First-principles data

Ti2Zr2CN3 (space group R3m), Vac_Ti× center (next to 6 N), relative to the pure elements, supercell of 32 atoms by SevenNet-l3i5 (machine-learned potential) → formation energy 3.63 eV
MoSiC2 (space group P63mc), neutral C vacancy (next to 3 Mo and 1 Si), 32-atom cell, from the pure elements by DFT-PBE → formation energy -0.05 eV